Simulation summary

Crystal; System; Method; Remark; Initial-state ΔBE(O 1s) vs. the O mean in the defect-free film [eV]; O 1s binding energy shift in the initial-state approximation, relative to the same atom without the defect [eV]
amorphous InGaZnO4; "O atom (bonded to 1 In, 1 Ga and 1 Zn; 3.22 Å from the defect) at an O vacancy (charge +2; the missing O was bonded to 1 In, 1 Ga and 1 Zn; nearest metals In at 2.2 Å, Ga at 2.4 Å, Zn at 2.7 Å, Zn at 2.8 Å and In at 3.2 Å)"; DFT-r2SCAN; "not checked against measurements; a learned potential made the glass; without the cell's charged background, about 0.2 eV higher per unit of positive charge; with the core hole its sign may differ"; -0.19; 0.05
amorphous indium gallium zinc oxide with an atomic ratio of In:Ga:Zn = 4:2:3; "O atom (bonded to 1 In and 2 Zn; to 1 In and 3 Zn without the defect; 2.92 Å from the defect) at an O vacancy holding one H (charge +1; as H on metal; the missing O was bonded to 3 In and 1 Zn; nearest metals In at 2.1 Å, In at 2.3 Å, Zn at 2.3 Å, In at 2.4 Å and Zn at 3.2 Å)"; DFT-r2SCAN; "not checked against measurements; a learned potential made the glass; without the cell's charged background, about 0.2 eV higher per unit of positive charge; with the core hole its sign may differ"; -0.46; 0.08
amorphous indium gallium zinc oxide with an atomic ratio of In:Ga:Zn = 1:3:2; "O atom (bonded to 1 In, 2 Ga and 1 Zn; to 2 Ga and 1 Zn without the defect; 2.44 Å from the defect) at an O vacancy (charge +2; the missing O was bonded to 1 In, 1 Ga and 1 Zn; nearest metals In at 2.2 Å, Ga at 2.5 Å, Zn at 2.7 Å, Zn at 3.0 Å and Ga at 3.8 Å)"; DFT-r2SCAN; "not checked against measurements; a learned potential made the glass; includes a lasting rearrangement of the glass; without the cell's charged background, about 0.2 eV higher per unit of positive charge; with the core hole its sign may differ"; 0.35; 0.20
amorphous In-Ga oxide (In:Ga = 1:1); "O atom (of a hydroxyl; neighbours Ga at 1.92 Å (which has 5 O), In at 2.21 Å (4 O), In at 2.65 Å (7 O); H at 1.013 Å; 1.01 Å from the defect) at interstitial H (charge -1; as a hydroxyl; nearest metals Ga at 2.3 Å, In at 2.5 Å, In at 2.7 Å, In at 2.7 Å and In at 2.9 Å)"; DFT-r2SCAN; "not checked against measurements; a learned potential made the glass; metals trap two of the electrons, and in HSE06 such forms are almost never as stable as charge +1; without the cell's charged background, about 0.2 eV higher per unit of positive charge; with the core hole its sign may differ"; 0.07; -0.15
amorphous indium gallium zinc oxide with an atomic ratio of In:Ga:Zn = 1:1:2; "O atom (bonded to 1 Ga and 3 Zn; 3.32 Å from the defect) at an O vacancy (charge +2; the missing O was bonded to 2 In and 2 Zn; nearest metals Zn at 1.7 Å, In at 2.6 Å, Ga at 3.0 Å, Zn at 3.1 Å and Zn at 3.2 Å)"; DFT-r2SCAN; "not checked against measurements; a learned potential made the glass; includes a lasting rearrangement of the glass; without the cell's charged background, about 0.2 eV higher per unit of positive charge; with the core hole its sign may differ"; 0.36; -0.04
amorphous indium gallium zinc oxide with an atomic ratio of In:Ga:Zn = 2:2:1; "O atom (bonded to 2 In and 1 Ga; 3.36 Å from the defect) at interstitial H (charge -1; as H on metal; nearest metals In at 2.0 Å, Ga at 2.1 Å, In at 2.2 Å, Ga at 2.6 Å and Ga at 3.0 Å)"; DFT-r2SCAN; "not checked against measurements; a learned potential made the glass; usually not the lowest form at this charge; without the cell's charged background, about 0.2 eV higher per unit of positive charge; with the core hole its sign may differ"; -0.08; 0.03
amorphous indium gallium zinc oxide with an atomic ratio of In:Ga:Zn = 3:1:2; "O atom (bonded to 2 In, 1 Ga and 1 Zn; to 1 In, 1 Ga and 1 Zn without the defect; 3.54 Å from the defect) at an O vacancy (charge +2; the missing O was bonded to 2 In and 1 Zn; nearest metals Zn at 2.0 Å, In at 2.3 Å, In at 2.6 Å, Ga at 3.2 Å and Zn at 3.3 Å)"; DFT-r2SCAN; "not checked against measurements; a learned potential made the glass; without the cell's charged background, about 0.2 eV higher per unit of positive charge; with the core hole its sign may differ"; 0.18; 0.35
amorphous indium gallium zinc oxide with an atomic ratio of In:Ga:Zn = 5:1:6; "O atom (bonded to 2 In and 1 Zn; to 2 In, 1 Ga and 1 Zn without the defect; 2.67 Å from the defect) at an O vacancy holding one H (charge -1; as H on metal; the missing O was bonded to 1 In, 1 Ga and 2 Zn; nearest metals Zn at 2.0 Å, In at 2.1 Å, Zn at 2.3 Å, Ga at 2.4 Å and Zn at 2.9 Å)"; DFT-r2SCAN; "not checked against measurements; a learned potential made the glass; it may ionize in a larger cell; metals trap two of the electrons, and in HSE06 such forms are almost never as stable as charge +1; without the cell's charged background, about 0.2 eV higher per unit of positive charge; with the core hole its sign may differ"; -0.33; -0.42
amorphous indium gallium zinc oxide with an atomic ratio of In:Ga:Zn = 4:1:1; "O atom (bonded to 2 In and 2 Zn; 3.71 Å from the defect) at interstitial H (charge -1; as H on metal; nearest metals Zn at 1.8 Å, In at 1.8 Å, In at 2.8 Å, Ga at 2.9 Å and In at 3.0 Å)"; DFT-r2SCAN; "not checked against measurements; a learned potential made the glass; usually not the lowest form at this charge; without the cell's charged background, about 0.2 eV higher per unit of positive charge; with the core hole its sign may differ"; -0.27; -0.19
amorphous indium gallium oxide with an atomic In:Ga ratio of 1:5; "O atom (bonded to 2 In and 2 Ga; 3.20 Å from the defect) at interstitial H (charge -1; as H on metal; nearest metals Ga at 1.7 Å, In at 2.0 Å, Ga at 3.1 Å, Ga at 3.2 Å and Ga at 3.2 Å)"; DFT-r2SCAN; "not checked against measurements; a learned potential made the glass; usually not the lowest form at this charge; includes a lasting rearrangement of the glass; without the cell's charged background, about 0.2 eV higher per unit of positive charge; with the core hole its sign may differ"; 0.16; -0.02
amorphous indium zinc oxide with an atomic In:Zn ratio of 2:1; "O atom (bonded to 2 In and 1 Zn; 2.68 Å from the defect) at an O vacancy holding one H (charge +1; as H on metal; the missing O was bonded to 3 In and 1 Zn; nearest metals Zn at 2.2 Å, In at 2.2 Å, In at 2.3 Å, In at 2.3 Å and Zn at 3.4 Å)"; DFT-r2SCAN; "not checked against measurements; a learned potential made the glass; without the cell's charged background, about 0.2 eV higher per unit of positive charge; with the core hole its sign may differ"; -0.40; -0.05
amorphous indium zinc oxide with an atomic In:Zn ratio of 1:2; "O atom (bonded to 2 In and 2 Zn; 2.60 Å from the defect) at an O vacancy (charge +2; the missing O was bonded to 4 In; nearest metals In at 2.1 Å, In at 2.2 Å, In at 2.4 Å, In at 2.8 Å and Zn at 3.0 Å)"; DFT-r2SCAN; "not checked against measurements; a learned potential made the glass; includes a lasting rearrangement of the glass; without the cell's charged background, about 0.2 eV higher per unit of positive charge; with the core hole its sign may differ"; 0.76; 0.62
amorphous In-Ga-Zn oxide (In:Ga:Zn = 5:1:3); "O atom (bonded to 3 In and 1 Zn; to 3 In without the defect; 2.52 Å from the defect) at an O vacancy (charge +2; the missing O was bonded to 3 In and 1 Zn; nearest metals Zn at 2.1 Å, In at 2.5 Å, In at 2.8 Å, In at 2.9 Å and Zn at 3.2 Å)"; DFT-r2SCAN; "not checked against measurements; a learned potential made the glass; includes a lasting rearrangement of the glass; without the cell's charged background, about 0.2 eV higher per unit of positive charge; with the core hole its sign may differ"; -0.03; 0.22
amorphous indium zinc oxide with an atomic In:Zn ratio of 1:3; "O atom (bonded to 1 In and 3 Zn; 3.76 Å from the defect) at an O vacancy (charge +2; the missing O was bonded to 2 In and 2 Zn; nearest metals Zn at 1.8 Å, Zn at 2.4 Å, In at 2.6 Å, Zn at 2.6 Å and In at 2.7 Å)"; DFT-r2SCAN; "not checked against measurements; a learned potential made the glass; without the cell's charged background, about 0.2 eV higher per unit of positive charge; with the core hole its sign may differ"; -0.04; -0.15
amorphous In-Ga-Zn oxide (In:Ga:Zn = 10:1:1); "O atom (bonded to 3 In; 2.88 Å from the defect) at an O vacancy holding one H (charge -1; as H on metal; the missing O was bonded to 3 In; nearest metals In at 2.1 Å, In at 2.1 Å, In at 3.1 Å, In at 3.6 Å and Ga at 3.7 Å)"; DFT-r2SCAN; "not checked against measurements; a learned potential made the glass; it may ionize in a larger cell; metals trap two of the electrons, and in HSE06 such forms are almost never as stable as charge +1; includes a lasting rearrangement of the glass; without the cell's charged background, about 0.2 eV higher per unit of positive charge; with the core hole its sign may differ"; -0.02; -0.27
non-crystalline Ga2O3; "O atom (bonded to 3 Ga; 2.48 Å from the defect) at an O vacancy (charge +2; the missing O was bonded to 2 Ga; nearest metals Ga at 2.4 Å, Ga at 2.7 Å, Ga at 3.0 Å, Ga at 3.3 Å and Ga at 3.5 Å)"; DFT-r2SCAN; "not checked against measurements; a learned potential made the glass; without the cell's charged background, about 0.2 eV higher per unit of positive charge; with the core hole its sign may differ"; 0.77; 0.73
amorphous indium gallium zinc oxide with an atomic ratio of In:Ga:Zn = 3:1:1; "O atom (of a hydroxyl; neighbours In at 2.12 Å (which has 7 O), In at 2.18 Å (6 O); H at 0.992 Å; 0.99 Å from the defect) at interstitial H (charge +1; as a hydroxyl; nearest metals In at 2.4 Å, In at 2.8 Å, Zn at 2.8 Å, In at 2.8 Å and In at 2.9 Å)"; DFT-r2SCAN; "not checked against measurements; a learned potential made the glass; without the cell's charged background, about 0.2 eV higher per unit of positive charge; with the core hole its sign may differ"; 0.46; 0.99
amorphous indium gallium zinc oxide with an atomic ratio of In:Ga:Zn = 1:2:1; "O atom (bonded to 1 In and 2 Ga; to 1 In and 3 Ga without the defect; 3.13 Å from the defect) at interstitial H (charge +1; as a hydroxyl; nearest metals In at 2.7 Å, Ga at 2.9 Å, In at 2.9 Å, Ga at 3.2 Å and Ga at 3.3 Å)"; DFT-r2SCAN; "not checked against measurements; a learned potential made the glass; includes a lasting rearrangement of the glass; without the cell's charged background, about 0.2 eV higher per unit of positive charge; with the core hole its sign may differ"; -0.31; -0.08
amorphous gallium zinc oxide with an atomic Ga:Zn ratio of 2:1; "O atom (bonded to 1 Ga and 2 Zn; to 2 Ga and 2 Zn without the defect; 2.51 Å from the defect) at an O vacancy holding one H (charge -1; as H on metal; the missing O was bonded to 2 Ga and 2 Zn; nearest metals Ga at 1.1 Å, Ga at 1.7 Å, Zn at 2.5 Å, Ga at 3.2 Å and Zn at 3.4 Å)"; DFT-r2SCAN; "not checked against measurements; a learned potential made the glass; metals trap two of the electrons, and in HSE06 such forms are almost never as stable as charge +1; includes a lasting rearrangement of the glass; without the cell's charged background, about 0.2 eV higher per unit of positive charge; with the core hole its sign may differ"; -0.67; -0.73
amorphous In-Ga-Zn oxide (In:Ga:Zn = 1:3:6); "O atom (bonded to 1 Ga and 3 Zn; to 1 Ga and 2 Zn without the defect; 2.55 Å from the defect) at interstitial H (charge -1; as H on metal; nearest metals Zn at 1.7 Å, Zn at 1.7 Å, Zn at 2.9 Å, Ga at 3.0 Å and Zn at 3.3 Å)"; DFT-r2SCAN; "not checked against measurements; a learned potential made the glass; usually not the lowest form at this charge; includes a lasting rearrangement of the glass; without the cell's charged background, about 0.2 eV higher per unit of positive charge; with the core hole its sign may differ"; 0.43; 0.55
amorphous Ga-Zn oxide (Ga:Zn = 1:2); "O atom (bonded to 1 Ga and 3 Zn; 3.16 Å from the defect) at interstitial H (charge -1; as H on metal; nearest metals Zn at 1.6 Å, Zn at 1.8 Å, Zn at 2.8 Å, Zn at 3.2 Å and Ga at 3.3 Å)"; DFT-r2SCAN; "not checked against measurements; a learned potential made the glass; usually not the lowest form at this charge; includes a lasting rearrangement of the glass; without the cell's charged background, about 0.2 eV higher per unit of positive charge; with the core hole its sign may differ"; 0.44; -0.11
amorphous indium gallium oxide with an atomic In:Ga ratio of 3:1; "O atom (bonded to 2 In and 1 Ga; 3.47 Å from the defect) at an O vacancy holding one H (charge +1; as H on metal; the missing O was bonded to 1 In and 2 Ga; nearest metals Ga at 1.8 Å, Ga at 2.2 Å, In at 2.3 Å, In at 3.2 Å and Ga at 3.2 Å)"; DFT-r2SCAN; "not checked against measurements; a learned potential made the glass; without the cell's charged background, about 0.2 eV higher per unit of positive charge; with the core hole its sign may differ"; -0.07; 0.02
amorphous indium gallium zinc oxide with an atomic ratio of In:Ga:Zn = 2:1:1; "O atom (bonded to 3 In; 3.20 Å from the defect) at interstitial H (charge +1; as a hydroxyl; nearest metals In at 2.7 Å, In at 2.7 Å, In at 2.8 Å, In at 3.2 Å and Ga at 3.4 Å)"; DFT-r2SCAN; "not checked against measurements; a learned potential made the glass; without the cell's charged background, about 0.2 eV higher per unit of positive charge; with the core hole its sign may differ"; -0.13; -0.03
amorphous In-Ga-Zn oxide (In:Ga:Zn = 1:4:1); "O atom (bonded to 1 In, 1 Ga and 1 Zn; 2.84 Å from the defect) at an O vacancy holding one H (charge +1; as H on metal; the missing O was bonded to 1 In and 2 Ga; nearest metals Zn at 2.0 Å, In at 2.3 Å, Ga at 2.7 Å, Ga at 3.1 Å and Ga at 3.4 Å)"; DFT-r2SCAN; "not checked against measurements; a learned potential made the glass; includes a lasting rearrangement of the glass; without the cell's charged background, about 0.2 eV higher per unit of positive charge; with the core hole its sign may differ"; 0.09; 0.25